wurtzite gallium nitride, gallium-site phosphorus, charge state +2
functional: DFT (r2SCAN)
remark: such values missed their lab check, which had only other elements
initial-state Ga 2p binding-energy shift from the perfect crystal (mean over 11 atoms 3.2 Å from the defect's centre): 0.99 eV